Computed values

| crystal | space group | case | theory | remark | result |
|---|---|---|---|---|---|
| palladium silicide Pd$_2$Si | P$\bar{6}$2m, #189 | Cl hopping between interstitial positions, on the way Cl takes a site of Pd and pushes that atom out, in the fastest direction, nearly isotropic | r2SCAN+rVV10 + harmonic transition-state theory on rescaled r2SCAN geometries and vibrations | not checked against measurements; the whole cell distorts at a saddle, so it may depend much on the cell's size; the small cell strains the saddle, raising its energy; the barrier within one plane is at rougher settings; one hop wasn't confirmed by a DFT saddle, so a barrier may be higher; a lower path may have been missed | base-10 logarithm of the diffusivity D (m²/s) at 100 °C -37.0; base-10 logarithm of the diffusivity D (m²/s) at 400 °C -23.2; base-10 logarithm of the diffusivity D (m²/s) at 800 °C -16.7; apparent activation energy of the diffusion coefficient at 400 °C 2.32 eV; log₁₀ of the diffusivity prefactor in m²/s at 400 °C -5.8 |
| TiSi2 | Cmcm | C migration by the interstitial mechanism, in the fastest direction, along [001] | r2SCAN + harmonic transition-state theory | not checked against measurements; most of the impurity would be trapped at vacancies, so a measured diffusivity would be lower | base-10 logarithm of the diffusivity D (m²/s) at 100 °C -28.5; base-10 logarithm of the diffusivity D (m²/s) at 400 °C -18.3; base-10 logarithm of the diffusivity D (m²/s) at 800 °C -13.7; apparent activation energy of the diffusion coefficient at 400 °C 1.68 eV; log₁₀ of the diffusivity prefactor in m²/s at 400 °C -5.7 |
| single O atom inserted into amorphous W$_{50}$Si$_{20}$N$_{30}$ | - | mean over cells, no tunneling | RPBE + harmonic transition-state theory on rescaled r2SCAN geometries and vibrations | not checked against measurements; an unconverged hop may be higher; for H in metallic glasses such barriers are mostly above the measured ones; a learned potential made the glass; may be off by several orders of magnitude | lg(D/(m²·s⁻¹)) at 25 °C -47.4; lg(D/(m²·s⁻¹)) at 100 °C -39.2; lg(D/(m²·s⁻¹)) at 400 °C -24.6 |
| single C atom inserted into amorphous W$_{36}$Si$_{14}$N$_{50}$ | - | mean over cells, no tunneling | r2SCAN + harmonic transition-state theory | not checked against measurements; a cell of the glass isn't fully settled; the settled glass's own saddles weren't calculated, which makes the barrier unsure; a most stable site has a host atom moved to another place, and a lower one may have been missed; the glass itself settled at a site, which makes this unsure; the glass itself settled at a saddle, which makes this unsure; leaves out a cell with no converged saddle; for H in metallic glasses such barriers are mostly above the measured ones; a learned potential made the glass; may be off by several orders of magnitude | lg(D/(m²·s⁻¹)) at 25 °C -67.3; lg(D/(m²·s⁻¹)) at 100 °C -55.1; lg(D/(m²·s⁻¹)) at 400 °C -33.5 |
| TaN | P-62m | Ar migration by the interstitial mechanism, on the way Ar takes a site of N and pushes that atom out, in the slowest direction, within the (001) plane | r2SCAN + harmonic transition-state theory | not checked against measurements; the small cell strains the interstitial, raising its energy; the small cell strains the saddle, raising its energy; one saddle of the network is mostly a move of host atoms, with an assumed prefactor; a lower path may have been missed; most of the impurity would be trapped at vacancies, so a measured diffusivity would be lower | base-10 logarithm of the diffusivity D (m²/s) at 100 °C -55.0; base-10 logarithm of the diffusivity D (m²/s) at 400 °C -32.9; base-10 logarithm of the diffusivity D (m²/s) at 800 °C -22.6; apparent activation energy of the diffusion coefficient at 400 °C 3.68 eV; log₁₀ of the diffusivity prefactor in m²/s at 400 °C -5.4 |
| titanium carbide TiC | Fm$\bar{3}$m, #225 | Ar hopping between interstitial positions, at rest Ar takes a site of C and pushes that atom out | r2SCAN + harmonic transition-state theory | not checked against measurements; the lowest interstitial has a host atom off its site, which may take a high barrier to reach; the small cell strains the saddle, raising its energy; a lower path may have been missed; most of the impurity would be trapped at vacancies, so a measured diffusivity would be lower | base-10 logarithm of the diffusivity D (m²/s) at 100 °C -80.7; base-10 logarithm of the diffusivity D (m²/s) at 400 °C -47.6; base-10 logarithm of the diffusivity D (m²/s) at 800 °C -32.3; apparent activation energy of the diffusion coefficient at 400 °C 5.49 eV; log₁₀ of the diffusivity prefactor in m²/s at 400 °C -6.5 |
| titanium aluminum nitride Ti$_2$AlN | P6$_3$/mmc, #194 | B hopping between interstitial positions, in the fastest direction, within the (001) plane | r2SCAN + harmonic transition-state theory | not checked against measurements | base-10 logarithm of the diffusivity D (m²/s) at 100 °C -22.1; base-10 logarithm of the diffusivity D (m²/s) at 400 °C -15.2; base-10 logarithm of the diffusivity D (m²/s) at 800 °C -12.0; apparent activation energy of the diffusion coefficient at 400 °C 1.15 eV; log₁₀ of the diffusivity prefactor in m²/s at 400 °C -6.6 |
| IrO2 | P42/mnm | C migration by the interstitial mechanism, at rest C takes a site of O and pushes that atom out, in the slowest direction, within the (001) plane | r2SCAN+rVV10 + harmonic transition-state theory on rescaled r2SCAN geometries and vibrations | not checked against measurements; most of the impurity would be trapped at vacancies, so a measured diffusivity would be lower | base-10 logarithm of the diffusivity D (m²/s) at 100 °C -31.8; base-10 logarithm of the diffusivity D (m²/s) at 400 °C -20.6; base-10 logarithm of the diffusivity D (m²/s) at 800 °C -15.5; apparent activation energy of the diffusion coefficient at 400 °C 1.84 eV; log₁₀ of the diffusivity prefactor in m²/s at 400 °C -6.8 |
| CoAl | Pm-3m | P migration by the interstitial mechanism | r2SCAN + harmonic transition-state theory | not checked against measurements; run without spin, though r2SCAN would give the crystal moments; the small cell strains the interstitial, raising its energy; the small cell strains the saddle, raising its energy; most of the impurity would be trapped at vacancies, so a measured diffusivity would be lower | base-10 logarithm of the diffusivity D (m²/s) at 100 °C -9.8; base-10 logarithm of the diffusivity D (m²/s) at 400 °C -8.7; base-10 logarithm of the diffusivity D (m²/s) at 800 °C -8.2; apparent activation energy of the diffusion coefficient at 400 °C 0.17 eV; log₁₀ of the diffusivity prefactor in m²/s at 400 °C -7.4 |